{"compound": "Mg15ZnS16", "space_group": "Im-3m", "system": "(100) surface", "method": "r²SCAN", "surface formation energy [J/m²]": 0.50}
{"compound": "(211) Ga4ZnNi surface", "space_group": "I4/mcm, no. 140", "system": "without spin polarization", "method": "RPBE", "surface formation energy [J/m²]": 0.64}
{"compound": "(310) PaTlO3 surface", "space_group": "Pm-3m, no. 221", "method": "r²SCAN", "surface formation energy [J/m²]": 0.90}
{"compound": "ZrTa3N6", "space_group": "Pmc21", "system": "(012) surface", "method": "r²SCAN", "surface formation energy [J/m²]": 1.99}
{"compound": "(100) TlLiHPO3 surface", "space_group": "C2, no. 5", "method": "r2SCAN+rVV10", "surface formation energy [J/m²]": 0.15}
{"compound": "(100) Cu9SrSi2 surface", "space_group": "I41/amd, no. 141", "method": "r²SCAN", "surface formation energy [J/m²]": 1.37}
{"compound": "(010) CuNaSe2 surface", "space_group": "Pnnm, no. 58", "method": "r²SCAN", "surface formation energy [J/m²]": 0.22}
{"compound": "AgGeSiP3", "space_group": "Cc", "system": "(010) surface", "method": "r²SCAN", "surface formation energy [J/m²]": 0.78}
{"compound": "(10-12) TiP-type ZrAs surface", "method": "r²SCAN", "surface formation energy [J/m²]": 1.42}
{"compound": "TaNb6Sb", "space_group": "Pm-3", "system": "(210) surface", "method": "GGA-PBEsol", "surface formation energy [J/m²]": 2.47}
{"compound": "ScCuZn", "space_group": "Amm2", "system": "(211) surface", "method": "r²SCAN", "surface formation energy [J/m²]": 1.56}
{"compound": "CdZn2O3", "space_group": "Cmc21", "system": "(310) surface", "method": "r²SCAN", "surface formation energy [J/m²]": 1.03}
{"compound": "(210) SnCaSr surface", "space_group": "Pnma, no. 62", "method": "r2SCAN+rVV10", "surface formation energy [J/m²]": 0.82}
{"compound": "(110) antiperovskite SnCa3O surface", "method": "r2SCAN+rVV10", "remark": "may be polar", "surface formation energy [J/m²]": 1.54}
{"compound": "NaAlSe2", "space_group": "I-42d", "system": "(101) surface", "method": "r²SCAN", "surface formation energy [J/m²]": 0.46}
{"compound": "(11-1) Hf6Sr24O35S surface", "space_group": "P1, no. 1", "method": "r²SCAN", "surface formation energy [J/m²]": 0.93}
{"compound": "(1-10) SnMn8Sr8Na7H48 surface", "space_group": "Cm, no. 8", "method": "r²SCAN", "surface formation energy [J/m²]": 0.40}
{"compound": "Zn2SnS4", "space_group": "I-4", "system": "(121) surface", "method": "r²SCAN", "surface formation energy [J/m²]": 0.60}
{"compound": "(11-2) InCdAgPo3 surface", "space_group": "Cm, no. 8", "method": "r²SCAN", "remark": "perhaps lowered by a distortion", "surface formation energy [J/m²]": 0.26}
{"compound": "(112) AlCo2Gd2 surface", "space_group": "Immm, no. 71", "method": "r²SCAN", "surface formation energy [J/m²]": 1.25}
{"compound": "(21-30) Bi2CoTm6 surface", "space_group": "P-62m, no. 189", "method": "r²SCAN", "surface formation energy [J/m²]": 0.99}
{"compound": "Ta4Nb2C5", "space_group": "C2/m", "system": "(10-1) surface", "method": "r²SCAN", "surface formation energy [J/m²]": 1.97}
{"compound": "(331) Be3ZnTe4 surface", "space_group": "P-43m, no. 215", "method": "r2SCAN+rVV10", "surface formation energy [J/m²]": 0.67}
{"compound": "(101) ordered Ag2Hg0.125Zn0.875SiSe4 surface", "space_group": "I-4, no. 82", "method": "r²SCAN", "surface formation energy [J/m²]": 0.30}